- Ta4WCr [P4/mmm, tetragonal]: SevenNet-l3i5 (machine-learned potential) lowest zone-center optical phonon frequency (negative if imaginary) 53.29 cm⁻¹
- Ti2MoGa2 [P4/mbm, tetragonal]: SevenNet-0 (machine-learned potential) lowest zone-center optical phonon frequency (negative if imaginary) 66.19 cm⁻¹
- VIr8Ni2 [C2/m, monoclinic]: PET-OMat-S (machine-learned potential) lowest zone-center optical phonon frequency (negative if imaginary) 100.8 cm⁻¹
- Sc3SiTe2 [C2/m, monoclinic]: PET-OMat-S (machine-learned potential) lowest zone-center optical phonon frequency (negative if imaginary) 73.35 cm⁻¹
- ZrTaRu [I4mm]: DFT-PBEsol lowest zone-center optical phonon frequency (negative if imaginary) 148.6 cm⁻¹
- Co4PtNi [Pmm2, orthorhombic]: MACE-MPA-0 (machine-learned potential) lowest zone-center optical phonon frequency (negative if imaginary) 82.39 cm⁻¹
- Zr2TiN [P6_3/mmc, hexagonal]: DFT-PBEsol lowest zone-center optical phonon frequency (negative if imaginary) 49.83 cm⁻¹
- La6C2N [C2/m, monoclinic]: DFT-PBEsol lowest zone-center optical phonon frequency (negative if imaginary) 60.43 cm⁻¹